Computed values

reaction Ir(EtCp)(cod)(g) + 13/12 HCHO(g) → Ir(s) + 13/6 cyclo[C(CHCH3)CHCHCHCH](g) + 11/12 CH4(g) + 13/12 H2O(g), cod: 1,5-cyclooctadiene by r2SCAN+rVV10//rev-vdW-DF2 (remark: this method missed its lab check, putting depositions too far uphill) → ΔE<sub>elec</sub> of reaction 0.14 eV, reaction free energy at 200 °C with each gas at 1 bar -1.93 eV, reaction free energy at 300 °C with each gas at 1 bar -2.32 eV, reaction free energy at 400 °C with each gas at 1 bar -2.72 eV